First-principles data

According to RPBE ΔSCF on r2SCAN+rVV10 geometries, a surface Pd atom (bonded to 9 Pd, and to O of the adsorbate; level with the adsorbate-free surface's top heavy atom) beside intact adsorbed Mo(CO)6 on adsorbate-free Pd(111) (surface concentration Γ = 0.95 nm⁻²) (remark: its lab check passed, but had no case like this; at best metastable, as a reacted form is lower) has a Pd 3d5/2 BE (vs. EF, one-point calibration to experiment) of 334.92 eV and a Pd 3d5/2 binding energy shift relative to the substrate peak of -0.16 eV.